Calculated properties

We ran r2SCAN meta-GGA on the (01-13) surface of divanadium carbide (V2C) in P-3m1, #164 and found that its surface energy σ is 3.04 J/m2.

When the (0001) surface of Ti3C2Bi in P63/mmc is calculated with r2SCAN+rVV10, the surface energy σ is 0.76 J/m2.

We ran r2SCAN meta-GGA on the (100) surface of BaLaPt4 in F-43m and found that its surface energy σ is 0.90 J/m2.

We ran r2SCAN meta-GGA on the (30-31) surface of SrPt3Al2 intermetallic in P6/mmm, #191 and found that its surface energy σ is 1.45 J/m2.

We ran r2SCAN+rVV10 on the (1 2 0) surface of barium mercury sulfide BaHgS2 in Pmc2_1, #26 and found that its surface energy σ is 0.60 J/m2.

When the (1 0 0) surface of Fe13Co3 intermetallic in P4/mmm, #123 is calculated with r2SCAN meta-GGA, the surface energy σ is 2.65 J/m2.

We ran r2SCAN meta-GGA on the (10-14) surface of Ba2InPaO6 in R-3 and found that its surface energy σ is 1.15 J/m2.

When the (110) surface of CaSc2O4 in Cmcm is calculated with r2SCAN meta-GGA, the surface energy σ is 1.38 J/m2.

When the (1 1 0) surface of titanium manganese silicide TiMnSi2 in Pbam, #55 is calculated with r2SCAN meta-GGA, the surface energy σ is 1.85 J/m2.

We ran r2SCAN meta-GGA on the (2 0 -1) surface of barium copper protactinium selenide BaCu3PaSe5 in C2/m, #12 (remark: may be polar) and found that its surface energy σ is 0.40 J/m2.

We ran r2SCAN meta-GGA on the (3 1 0) surface of Na2Sr2(O2)3 in I2_13, #199 (remark: may be polar) and found that its surface energy σ is 0.74 J/m2.

When the (3 1 1) surface of Y2MgSe4 spinel is calculated with r2SCAN meta-GGA, the surface energy σ is 0.68 J/m2.

We ran DFT (PBEsol) on the (0001) surface of KLaTh2Te4 in R-3m and found that its surface energy σ is 0.38 J/m2.

We ran r2SCAN meta-GGA on the (010) surface of Nb2Ni5Cu in Pm (no spin) and found that its surface energy σ is 2.31 J/m2.

We ran r2SCAN+rVV10 on the (1 1 0) surface of thallium titanium oxide Tl4TiO4 in I-4, #82 and found that its surface energy σ is 0.33 J/m2.

When the (10-10) surface of VRe2N2 in P63/mmc is calculated with r2SCAN meta-GGA, the surface energy σ is 3.14 J/m2.

When the (0 1 0) surface of beryllium platinum selenide Be11PtSe12 in Fdd2, #43 is calculated with r2SCAN meta-GGA (remark: perhaps lowered by a distortion), the surface energy σ is 0.05 J/m2.

When the (0001) surface of Na2MgAl10O16F2 in P3m1 is calculated with r2SCAN meta-GGA, the surface energy σ is 0.29 J/m2.

When the (10-11) surface of lithium strontium iridium oxide LiSr7Ir16O48 in P31m, #157 is calculated with r2SCAN meta-GGA (remark: may be polar), the surface energy σ is 0.83 J/m2.

When the (11-21) surface of CeNiZn in P-62m is calculated with r2SCAN meta-GGA, the surface energy σ is 1.14 J/m2.

We ran r2SCAN meta-GGA on the (1 1 0) surface of Mn2Pt2SbSe in P-4m2, #115 and found that its surface energy σ is 0.66 J/m2.

When the (1 0 0) surface of lithium aluminum tungsten nitride LiAlW2N4 in Pnnm, #58 is calculated with r2SCAN meta-GGA, the surface energy σ is 2.36 J/m2.

When the (0 0 1) surface of TaW2Pd intermetallic in P4/nmm, #129 is calculated with r2SCAN meta-GGA, the surface energy σ is 2.02 J/m2.

We ran r2SCAN meta-GGA on the (1 0 0) surface of titanium niobium nitride Ti7Nb2N9 in Fm-3m, #225 and found that its surface energy σ is 1.42 J/m2.

When the (10-14) surface of NaGaO2 in R-3m is calculated with r2SCAN+rVV10, the surface energy σ is 0.90 J/m2.

We ran r2SCAN+rVV10 on the (1 0 2) surface of CaAu3Ga4 intermetallic in P4/mmm, #123 and found that its surface energy σ is 1.05 J/m2.

We ran r2SCAN meta-GGA on the (0 0 1) surface of actinium copper silicide Ac3Cu4Si4 in Immm, #71 and found that its surface energy σ is 0.42 J/m2.

When the (1 0 4) surface of V6TcRu intermetallic in I4/mmm, #139 is calculated with r2SCAN meta-GGA, the surface energy σ is 3.30 J/m2.

When the (1 0 2) surface of Cs2GeCl4 in Pnma, #62 is calculated with r2SCAN+rVV10, the surface energy σ is 0.21 J/m2.

We ran r2SCAN meta-GGA on the (1 0 1) surface of (NH4)6Tl3Mg8RuF27 in P1, #1 (remark: perhaps lowered by a distortion) and found that its surface energy σ is 0.66 J/m2.

We ran r2SCAN meta-GGA on the (1 1 0) surface of TlBa6Lu2Ta3O18 in C2/m, #12 and found that its surface energy σ is 1.14 J/m2.

When the (0 0 1) surface of copper metavanadate (CuV2O6) in P2_1/c, #14 is calculated with r2SCAN meta-GGA, the surface energy σ is 0.63 J/m2.